First-principles data

r2SCAN molecular dynamics run on S/Cu(110) at a coverage of 8.4 atoms/nm², recoil ejection of S from the surface, outward normal impulse on an outermost sulfur atom bound to the surface via 4 copper neighbors, recoil energy 6.292 eV, one trajectory in a 0.72 nm² simulation cell at 0 K finished: local magnetic moment in the atomic spheres of the S at 8.74 fs = 0.00 μB, local magnetic moment in the atomic spheres of the S at 18.4 fs = 0.00 μB, local magnetic moment in the atomic spheres of the S at 27.53 fs = 0.49 μB, local magnetic moment in the atomic spheres of the S at 40.1 fs = 0.66 μB, local magnetic moment in the atomic spheres of the S at 54.72 fs = 0.77 μB, local magnetic moment in the atomic spheres of the S at 75.26 fs = 0.87 μB